Calculated properties

Task: estimate the r2SCAN + spin-orbit coupling + a Boltzmann size-effect model result for HfNi2Si2 [I4/mmm] (averaged over orientations, single crystal with fully diffuse surfaces) (remark: not checked against measurements; its bulk resistivity comes from a calculation that missed its lab check).
Answer: ρ(295 K) of a square wire, w = h = 5 nm 33.8 μΩ cm, ρ(295 K) of a square wire, w = h = 10 nm 23.4 μΩ cm, ρ(295 K) of a square wire, w = h = 20 nm 18.1 μΩ cm and ρ(295 K) of a square wire, w = h = 50 nm 15.0 μΩ cm

Task: estimate the PBEsol result for C-doped monoclinic ZrO$_2$ (P21/c) with 6.25% of cation sites substituted (σ = 0, single SQS configuration, Zr$_{30}$C$_2$O$_{64}$) (remark: not checked against measurements).
Answer: total energy relative to the ferroelectric orthorhombic phase (Pca21) -53.9 meV per formula unit

Task: estimate the LDA on rescaled PBEsol geometries result for a (0001)-oriented hexagonal Ti surface [P6$_3$/mmc, No. 194] (no reconstruction) (remark: not checked against measurements).
Answer: vacuum work function 4.66 eV
Measurements on Ti (hcp, P63/mmc) find a work function of 4.45 eV ((0001) face).

Task: estimate the HSE06 on r2SCAN geometries result for an O atom (bonded to 3 Ga; 3.16 Å from the defect) at interstitial H (charge +1; as a hydroxyl; nearest metals Ga at 2.3 Å, Ga at 2.4 Å, Ga at 2.5 Å, Ga at 2.8 Å and Ga at 3.4 Å) in amorphous oxide of In and Ga in the atomic ratio 1:5 (remark: such values missed their lab check; a learned potential made the glass; includes a lasting rearrangement of the glass).
Answer: ¹⁷O quadrupolar coupling constant C_Q 6.02 MHz

Task: estimate the HSE06 on r2SCAN geometries result for an O atom (bonded to 1 Ga and 3 Zn; 2.91 Å from the defect) at interstitial H (charge -1; as H on metal; nearest metals Zn at 1.7 Å, In at 1.9 Å, Zn at 2.3 Å, Zn at 2.9 Å and Ga at 3.1 Å) in a-InGaZnO (In:Ga:Zn = 1:1:2) (remark: such values missed their lab check; a learned potential made the glass; usually not the lowest form at this charge; includes a lasting rearrangement of the glass; the sign means little, as η is near 1).
Answer: ¹⁷O quadrupolar coupling constant C_Q -1.20 MHz

Task: estimate the HSE06-D3(BJ)//r2SCAN+rVV10 result for the etch step Cl(g) → Cl (on the site's own Si), with none of the surface's bonds parted (the first reaction of Cl• near the Si-Si back bond of (*Si)3SiCl) on Si(111), with one H on each top Si atom (1.15 nm² cell) (remark: this method missed its lab check on barriers; a barrierless path may exist; another bond may react more easily; its electronic state is in doubt; semilocal DFT tends to lower or remove radicals' barriers; the etchant has already bound at the start; the saddle covers only part of the step; the saddle may be that of another motion).
Answer: transition-state energy relative to the final state, E$_{TS}$ − E$_{FS}$ 0.19 eV

Task: estimate the one-shot HSE06 on r2SCAN+rVV10 orbitals and geometries result for a free-standing (110) slab of monoclinic (P21/c) HfO$_2$ with 8 cation layers (each surface carrying 1 added HCl per 38 Å²) (remark: this method missed its lab check; sensitive to the arrangement of H; the k-mesh can miss a band edge).
Answer: bulk-referenced ionization potential (average of the two surfaces) 8.92 eV

Task: estimate the B2GP-PLYP-D3(BJ)//ωB97X-D3(BJ) result for the gas-phase ion-pair formation e⁻ + AlCl2(NH2) → AlCl2⁺ + NH2⁻ + e⁻ (remark: not checked against measurements).
Answer: 0 K thermochemical threshold energy 11.70 eV

Q: What does harmonic transition-state theory on rev-vdW-DF2 give for COH(ads) → OH(ads) + C(ads) on Al-terminated Al$_3$Ta(110) (remark: this method missed its lab check on barriers; a lower minimum than the products' lies just after the saddle)?
A: The log₁₀(k_−1/s⁻¹), reverse step, per site with θ = 1 for each reacting adsorbate, T = 300 °C is -1.6.

Q: What does ωB97M-V on a saddle from the learned potential OrbMol-v2 give for SiHCl$_3$ + OH → SiCl$_3$ + H$_2$O (abstraction, gas phase) (remark: not checked against measurements; DFT didn't confirm this saddle)?
A: The electronic energy of the doublet transition state relative to the separated reactants is -1.1 kJ/mol.

Q: What does LAK on r2SCAN geometries give for an O atom (bonded to 1 In and 4 Zn; to 4 Zn without the defect; 2.93 Å from the defect) at an O vacancy (charge +2; the missing O was bonded to 2 Ga and 1 Zn; nearest metals Ga at 1.8 Å, Zn at 2.0 Å, Ga at 2.7 Å, Zn at 3.0 Å and Zn at 3.5 Å) in a-InGaZnO (In:Ga:Zn = 1:3:6) (remark: such values missed their lab check; a learned potential made the glass; includes a lasting rearrangement of the glass)?
A: The ¹⁷O quadrupolar coupling constant C_Q is 2.31 MHz.

Q: What does rev-vdW-DF2 give for the reaction SiH3Cl* → SiH2Cl* + H* on Si-terminated C49-TiSi2(021) (axes a < c < b) (remark: the saddle has no imaginary mode on a rigid slab)?
A: The stretched Si-H bond length in the TS geometry (bond breaking) is 1.75 angstrom, the q$_{Bader}$(ads) at the TS is -0.45 e and the ZPVE correction to the forward barrier height is -0.06 eV.

Q: What does r2SCAN give for interstitial N in a stack of monoclinic HfO2(010) between W(110) electrodes with 5.6 more O per nm² (N = 9.4×10¹³ cm⁻², 1.7 Å from the electrode's outermost plane at interface 1) (remark: one site in one model; the defect moves or rebonds away from this site; only its sign was checked against measurements)?
A: The electron Schottky barrier shift (positive if the effective work function rises) is 0.10 eV.

Task: estimate the r2SCAN ΔSCF result for an O atom (neighbours Zn at 2.02 Å (which has 4 O), In at 2.20 Å (6 O), In at 2.23 Å (5 O), In at 2.31 Å (6 O); 2.59 Å from the defect) at an O vacancy holding one H (charge -1; as H on metal; the missing O was bonded to 2 In and 2 Zn; nearest metals In at 2.0 Å, Zn at 2.0 Å, In at 2.5 Å, Zn at 2.8 Å and Ga at 3.6 Å) in amorphous InGaZnO4 (remark: not checked against measurements; a learned potential made the glass; it may ionize in a larger cell; metals trap two of the electrons, and in HSE06 such forms are almost never as stable as charge +1; without the cell's charged background, about 0.2 eV higher per unit of positive charge).
Answer: E$_B$(O 1s) − ⟨E$_B$(O 1s, defect-free film)⟩ -0.23 eV

Q: What does ωB97M-V//ωB97X-D3(BJ) give for gas-phase GaF$_3$ fragmenting into GaF$_2$ and atomic fluorine (remark: not checked against measurements)?
A: The ΔE$_{diss}$(0 K) is 5.07 eV.

Q: What does r2SCAN on r2SCAN+rVV10 geometries give for a Pca2_1 Hf$_{0.5}$Zr$_{0.5}$O$_2$ (101) slab in vacuum (8 cation layers) (polar c axis, alternating Hf and Zr planes, 1×2 supercell, 3 OH⁻ adsorbed on the positive surface and 3 H⁺ on the negative surface per 74 Å² cell) (remark: not checked against measurements; sensitive to the arrangement of H)?
A: The vacuum-level shift on going from the negatively to the positively polarised face is 1.02 eV.

Task: estimate the HSE06 on r2SCAN geometries result for a Zn atom (neighbours O at 1.98, 2.00, 2.01 and 2.19 Å; H at 1.66 Å; nearest metal Ga at 3.02 Å; 1.66 Å from the defect) at interstitial H (charge 0; as H on metal; nearest metals Zn at 1.7 Å, Ga at 1.9 Å, In at 2.9 Å, Ga at 3.1 Å and In at 3.1 Å) in amorphous In-Ga-Zn oxide (In:Ga:Zn = 2:2:1) (remark: a learned potential made the glass; the structure isn't a minimum in HSE06; this form is never the stable one in HSE06).
Answer: site-projected s spin magnetisation (PAW sphere) -0.004 electrons, p spin population ρ$_p$ inside the atom's PAW sphere 0.011 electrons and local d spin magnetization in the PAW sphere 0.077 electrons

Q: What does B3LYP-D4/C-PCM give for the first transition state in the aqueous cleavage of the Si-O bond of Si(NH2)(OH)2-OSiH3 (a cluster model of silicon oxynitride) by OH⁻ (3 further explicit waters, etchant at 1 mol/L, associative path; at this point: Si-O forms and H transfer)?
A: The Si–O_LG distance (LG: leaving group) is 1.662 angstrom, the abs(ν$_{imag}$) is 131 cm^-1, the silicon–oxygen separation along the forming bond is 2.488 angstrom and the ∠(forming bond, bond to LG) is 178 degrees.

Q: What does r2SCAN+rVV10 give for the reaction O-H* + O-SiHCl2* → (O)2SiHCl* + HCl (later ligand exchange; following O-H* + SiHCl3 → O-SiHCl2* + HCl; the grafted Si is bonded to one O of the surface) on hydroxylated α-Al2O3(0001), with 15.3 bridging OH per nm² (1.37 nm² cell) (remark: not checked against measurements)?
A: The E$_{rxn}$ to fully separated products is 0.64 eV, the reaction energy to the adsorbed products, before desorption is 0.30 eV and the desorption energy of the gaseous product is 0.35 eV.

Task: estimate the HSE06-D3(BJ) on r2SCAN+rVV10 geometries result for a parallel bilayer of H-MoTe2 in AbA AbA stacking (biaxial strain of +1%, stacking sequence read from the bottom up, capital letters denote anions) (remark: not checked against measurements; sensitive to the layer spacing, which this method didn't relax).
Answer: energy relative to AbA BcB stacking 187.55 meV per unit cell

Q: What does r2SCAN give for diffusion of the Rh vacancy along the coincidence interface of RhAl(110) with O-terminated α-quartz SiO2(0001) (commensurate 10:6 interface supercell, rotated 0°, SiO$_2$ strained 0.9%/-1.1%) (remark: this method missed its lab check; an idealized interface; metastable, as the host can rebuild around the defect)?
A: The activation energy for migration along [001] is 2.75 eV, the activation energy for migration along [1-10] is 2.83 eV, the migration barrier along the easiest direction, referenced to bulk is -0.89 eV and the migration barrier in the easiest direction minus the bulk's, plus the segregation energy is -2.59 eV.

Q: What does transition-state theory on r2SCAN+rVV10 give for MoCl5 adsorbed on a full inhibitor layer of aniline (bound by aniline + OH* → C6H6N* + H2O; 2.3 per nm²), less one molecule per cell, on monoclinic ZrO$_2$(-111), hydroxylated (4.5 bridging OH per nm²) (1.33 nm² periodic slab, gas held at 10 Pa) (remark: not checked against measurements; with estimated vibrations)?
A: The base-10 logarithm of the equilibrium fractional coverage of the intact adsorbate at 400 °C, without reactions is 0.0.

Q: What does RPBE on rescaled rev-vdW-DF2 geometries give for a single S_Rh defect on a site 4.5 Å under the stepped (211) surface of Rh (remark: the same calculation in rev-vdW-DF2 missed its lab check on pure metals; run without spin, though it may be magnetic)?
A: The reaction energy for substituting S for Rh, consuming H$_2$S(g) and releasing H$_2$(g) and Rh(s) is 1.60 eV.

Task: estimate the PBEsol result for tetragonal RbIn$_4$ [I4/mmm, No. 139] (r2SCAN lattice parameters and atomic positions).
Answer: specific Sharvin conductance, (001) plane 0.227 ×10¹⁵ S/m², specific Sharvin conductance, (100) plane 0.420 ×10¹⁵ S/m², specific Sharvin conductance, (110) plane 0.395 ×10¹⁵ S/m², specific Sharvin conductance, (101) plane 0.406 ×10¹⁵ S/m² and specific Sharvin conductance, (111) plane 0.389 ×10¹⁵ S/m²

Task: estimate the CCSD(T)//ωB97X-D3(BJ) result for dissociative electron ionisation of an isolated SnH$_3$Br molecule into SnH$_3$⁺, atomic bromine and 2 outgoing electrons (remark: not checked against measurements).
Answer: 0 K thermochemical threshold energy 10.99 eV

Task: estimate the r2SCAN result for an O atom (bonded to 3 In and 1 Ga; 3.40 Å from the defect) at an O vacancy (charge +2; the missing O was bonded to 3 In; nearest metals In at 1.7 Å, In at 2.3 Å, In at 2.4 Å, In at 3.1 Å and In at 3.3 Å) in a-InGaZnO (In:Ga:Zn = 10:1:1) (remark: not checked against measurements; a learned potential made the glass; includes a lasting rearrangement of the glass; without the cell's charged background, about 0.2 eV higher per unit of positive charge; with the core hole its sign may differ).
Answer: initial-state oxygen 1s core-electron binding energy minus its mean value in the film without defects 0.21 eV and initial-state O 1s core-level shift (CLS) from the same atom's binding energy in the pristine structure -0.21 eV

Task: estimate the LDA result for wurtzite AlN co-doped with B (12.5% of cation sites) and Y (12.5% of cation sites) (unstressed single-domain crystal, disorder represented by a single Al$_{36}$B$_6$Y$_6$N$_{48}$ quasirandom cell) (remark: not checked against measurements).
Answer: elastic constant C$_{11}$ 291 GPa, elastic constant C$_{12}$ 139 GPa, elastic constant C$_{13}$ 129 GPa, elastic constant C$_{33}$ 278 GPa and elastic constant C$_{44}$ 92 GPa

Q: What does DD-PBE0 give for oxygen interstitial (O_i) in a-In-Ga-Zn-O with In:Ga:Zn = 5:1:6 (at a site where it rests at charge 0 as a peroxide ion, with O bonded to In at 2.24 Å, In at 2.31 Å, Zn at 2.42 Å, and O bonded to In at 2.20 Å, In at 2.31 Å, In at 2.35 Å, Fermi level at the conduction band minimum, against ½O2) (remark: a learned potential made the glass; not checked against measurements, and a related check on crystals missed; a single hole may be bound too weakly; one site in one model)?
A: The ΔE$_f$ (charge -1) is -0.09 eV.

Task: estimate the rev-vdW-DF2//r2SCAN+rVV10 result for the reaction O-SiH2(NHtBu)* + H2O → O-SiH2(OH)* + tBuNH2 (co-reactant's ligand exchange; following O-H* + SiH2(NHtBu)2 → O-SiH2(NHtBu)* + tBuNH2; the grafted Si is bonded to one O of the surface) on hydroxylated (101) surface of α-cristobalite SiO$_2$, 4.9 OH nm⁻², all single silanols (lateral cell area of 1.63 nm²) (remark: r2SCAN+rVV10 missed its lab check on barriers; the saddle covers only part of the step).
Answer: energy barrier measured from the adsorbed state 0.54 eV, E$_{TS}$ relative to separated reactants -0.18 eV, reverse activation barrier measured from the adsorbed final state 1.02 eV and ΔE‡_overall, largest rise from any state to a subsequent one, desorption step included 0.89 eV

Q: What does ωB97M-V//ωB97X-D3(BJ) give for gas-phase SO$_2$Cl fragmenting into SOCl and atomic oxygen (remark: not checked against measurements)?
A: The ΔE$_{diss}$(0 K) is 3.57 eV.

Task: estimate the ωB97X-D3(BJ) result for gaseous LaMe3⁻ (doublet, anion of: trimethyllanthanum).
Answer: centre-to-ligand La–C distance 2.552 angstrom and carbon–lanthanum–carbon angle 108 degrees

Q: What does PBE0-D3(BJ)//ωB97X-D3(BJ) give for an intermediate of the gas-phase silylation IrCl(CO)3 + Si2H6 → Ir(SiH3)(CO)3 + SiH3Cl (singlet, whose only reacting bonds are the old Ir-Cl and the new Ir-Si, off the path) (remark: not checked against measurements)?
A: The H(298 K) − ΣH(free reactants, 298 K) is -96.3 kJ/mol.